DFT results

Task: estimate the r2SCAN+rVV10 result for P6_3/mmc ruthenium(10-11)/I4_1/amd hafnium silicate (110).
Answer: shortest distance across 2.05 Å and interface dipole 0.0748 eV

Q: What does HSE06 + spin-orbit coupling give for In0.375Ga0.625As0.8125Sb0.1875/Al0.625Ga0.375As0.4375Sb0.5625 on InP(001)?
A: The electron barrier from the first layer into the second is 0.976 eV, the hole barrier from the first layer into the second is 0.00569 eV, the theoretical first layer's gap is 0.505 eV and the theoretical second layer's gap is 1.49 eV.

Q: What does HSE06 + spin-orbit coupling give for In0.4375Ga0.5625As/In0.125Al0.875As0.6875Sb0.3125 on In0.9125Al0.0875As(001)?
A: The electron barrier from the first layer into the second is 0.941 eV, the hole barrier from the first layer into the second is 0.173 eV, the theoretical first layer's gap is 0.262 eV and the theoretical second layer's gap is 1.38 eV.

Task: estimate the r2SCAN+rVV10 with HSE06 band edges result for a vertical MoSSe/ZrSSe heterostructure of monolayers.
Answer: electron barrier from the lower sheet into the upper 1.25 eV